Computed values

At the RPBE level, bcc Mo Σ3(111)[1-10] STGB (interstitial B at the boundary) (coverage of 1 B per 0.17 nm² of grain boundary, strained in tension perpendicular to the boundary at 0 K without Poisson contraction, 30-site bicrystal supercell with a smallest lateral dimension of 4.5 Å and boundaries separated by 14 Å) (remark: not checked against measurements) shows a change in the ideal tensile strength from the clean boundary's of -11.7 %. According to GGA-PBEsol, Cd substituting for Al at the Σ5 (210)[001] symmetric tilt grain boundary in fcc Al (one Cd atom per 0.18 nm² of boundary, pulled along its normal at 0 K with the lateral lattice held, 32-site bicrystal 4.0 Å across at its narrowest with boundaries 15 Å apart) (remark: not checked against measurements) has a change in the ideal tensile strength from the clean boundary's of -20.5 %. At the r²SCAN level, interstitial P at the Σ7 (321)[-111] symmetric tilt grain boundary in bcc W (one P atom per 0.38 nm² of boundary, pulled along its normal at 0 K with the lateral lattice held, 60-site bicrystal 5.5 Å across at its narrowest with boundaries 13 Å apart) (remark: not checked against measurements; too small to tell from the scatter between runs) shows a change in the ideal tensile strength from the clean boundary's of -7.6 %.